With DD-PBE0 on HSE06 geometries, we obtain for a nitrogen-on-oxygen substitution neighboring copper in an interstitial position (N_O–Cu_i) in monoclinic hafnium dioxide in P21/c, #14 (charge -1, spin 1/2, on the O site with 4 Hf at a mean 2.20 Å, about C1 symmetry, nucleus: O with 4 Hf at 2.06 to 2.34 Å and 1 Cu at 2.24 Å, 2.24 Å from the atom with the most spin) (remark: this charge is never the stable one) a ¹⁷O isotropic hyperfine coupling constant of -42.9 MHz, an anisotropic ¹⁷O hyperfine coupling constant b (A∥ = a + 2b) of -9.48 MHz, an e²qQ/h for ¹⁷O of 1.20 MHz and a net unpaired spin inside the atomic Voronoi polyhedron of 0.069 electrons. With HSE06, we obtain for a germanium-on-silicon substitution neighboring a tin-on-silicon substitution (Ge_Si–Sn_Si) in alpha-quartz silicon dioxide in P3221, #154 (charge -1, spin 1/2, about C1 symmetry, nucleus: O with 1 Si at 1.59 Å and 1 Sn at 2.02 Å, 2.02 Å from the atom with the most spin) (remark: a lower, rearranged state exists) a smallest-magnitude principal value of the ¹⁷O hyperfine tensor of -93.2 MHz, an oxygen-17 hyperfine interaction tensor eigenvalue with the middle absolute value of -93.3 MHz, a principal component of A(¹⁷O) with the largest absolute value of -168 MHz and a core-polarization contribution to the ¹⁷O isotropic hyperfine coupling constant of 19.3 MHz.